{"compound": "hydroxylated (0001) surface of α-Al2O3 with a bridging OH density of 15.3 nm⁻²", "system": "surface O atom (bonded to 2 Al, and to Al of the adsorbate; accepting an H bond from O; level with the adsorbate-free surface's top heavy atom) beside the adsorbed product of the step O-AlMe2* + O3 → O-AlMe(OOOMe)* (earlier: AlMe3 monomer binds at O-H and loses Me as CH4), surface coverage 0.73 nm⁻²", "method": "r2SCAN+rVV10", "remark": "the product may have lower forms", "shortest bond length O-Al [Å]": 1.79, "longest bond length O-Al [Å]": 1.91, "bond length O-Al (to the adsorbate) [Å]": 1.77, "hydrogen-bond length from H to its acceptor (accepted from O) [Å]": 2.16}